LAK on r2SCAN geometries run on amorphous In-Ga-Zn oxide (In:Ga:Zn = 1:1:4), H atom (of a hydroxyl; nearest O at 0.998 and 1.59 Å; its O has Zn at 2.07 Å (which has 4 O), In at 2.22 Å (5 O)) at interstitial H (charge +1; as a hydroxyl; nearest metals Zn at 2.5 Å, In at 2.6 Å, Ga at 2.7 Å, In at 2.8 Å and Zn at 2.9 Å) (remark: such values missed their lab check, which had only other elements; a learned potential made the glass) finished: C_Q(²H) = 0.189 MHz, quadrupolar asymmetry = 0.09
HSE06 on r2SCAN geometries run on amorphous indium gallium zinc oxide with an atomic ratio of In:Ga:Zn = 5:1:3, H atom (neighbours Ga at 1.73 Å (which has 4 O), In at 2.24 Å (5 O), In at 2.34 Å (5 O); nearest O at 2.59 and 2.67 Å) at an O vacancy holding two H (charge +2; as one H on metal and a hydroxyl; the missing O was bonded to 3 In and 1 Ga; nearest metals Ga at 1.8 Å, In at 2.3 Å, In at 2.3 Å, In at 2.3 Å and In at 3.5 Å) (remark: such values missed their lab check, which had only other elements; a learned potential made the glass) finished: C_Q(²H) = 0.048 MHz, quadrupolar asymmetry = 0.21